Computed values

r2SCAN+U predicts that Sr16CuCr7W8O48 (space group #2) has a net moment of 0.11 μB per atom.

r²SCAN predicts that Sr8CrNb15O48 (space group #1) (remark: the magnetic order is undecided) has a net moment of 0.01 μB per atom.

r²SCAN gives AuScW2N4 (space group #194) a net moment of 0.00 μB per atom.

r²SCAN gives BaPd2Sn (space group #62) a net moment of 0.00 μB per atom.

r²SCAN predicts that VS2 (vanadium disulfide) (space group #119) has a net moment of 0.33 μB per atom.

r2SCAN+rVV10 predicts that CaMg4Te5 (space group R-3m) has a net moment of 0.00 μB per atom.

HSEsol predicts that Cd15AlGe15BiAs32 (space group P1) has a net moment of 0.00 μB per atom.

r2SCAN+rVV10 predicts that NaZnSnPS (space group R3m) has a net moment of 0.00 μB per atom.